| Compound | Space group | Case | Functional | Remark | Result |
|---|---|---|---|---|---|
| R-Nb2O5 | C2/m | Li on Nb's site | the study of a defect in HSE06 (with r2SCAN's lattice and size correction) | - | defect acceptor charge transition level (CTL) relative to E$_{V}$ from the HSE06 hybrid functional 1.24 eV |
| β-Zr$_{2}$O$_{9}$P$_{2}$ | - | - | HSE06 hybrid DFT | - | calculated energy band gap 6.06 eV |
| CdGaON | Pna21 | - | r2SCAN+rVV10 | - | bulk modulus B 149 GPa |
| InZnCsSe$_{3}$(130) | Cmcm | - | r2SCAN+rVV10 | perhaps lowered by a distortion | γ$_{surf}$ 0.33 J/m² |
| Y$_{3}$GeO$_{7}$ | C222$_{1}$ | - | r2SCAN meta-GGA | - | D$_{calc}$ 5.41 g/cc; energy relative to competing phases 92 meV/atom; cohesive energy per atom 6.38 eV per atom |
| AgTbTe$_{2}$ | P$\bar{4}$2$_{1}$m | - | r2SCAN meta-GGA | - | electron band mass 0.52 m_e |
| Sr3Ga3Ge2NbO14 | P321 | - | r2SCAN meta-GGA | - | ε(0) 14.9 |
| Hf$_{7}$Sr$_{2}$O$_{16}$ | R$\bar{3}$ | - | PBE0 | - | calculated energy band gap 6.91 eV |